Calculated properties

As measured, AlN (P63mc) has an ionisation energy of 9.5 eV (air-exposed epitaxial film, unchanged after sputter and anneal, synchrotron ARUPS). Calculations on layered hexagonal aluminum nitride(112̄0) (slab thickness = 9.9 Å) with HSE06 yield a valence band maximum below the vacuum level of 5.42 eV. With PBEsol, we obtain for the (100) surface of B3Al2As5 [C2] (12.4 Å film) a valence band maximum below the vacuum level of 4.46 eV. With BLYP+D3, we obtain for 2H-silicon carbide(112̄0) (H-terminated 9.2 Å slab) a valence band maximum below the vacuum level of 4.96 eV. Calculations on a sheet of InS [P63/mmc] (2 layers) with LDA yield a valence band maximum below the vacuum level of 6.25 eV. With PBE, we obtain for a (11-20) film of Cd2PCl (about 9 Å thick (on the ordered crystal's own axes), with Bi for the outermost P) a valence band maximum below the vacuum level of 4.70 eV. Calculations on a (101̄0) thin film of KSnAs (≈7 Å thick, As → P substitution at the outermost As sites) with PBEsol yield a valence band maximum below the vacuum level of 3.11 eV. With PBEsol, we obtain for BeZn₃S₃Se(112̄0) [R3m] (slab thickness = 5.6 Å) a valence band maximum below the vacuum level of 6.03 eV. Calculations on an ultrathin sheet of WSeTe [P6₃mc] (2L) with PBE+D3(BJ) (remark: doubtful) yield a valence band maximum below the vacuum level of 4.03 eV.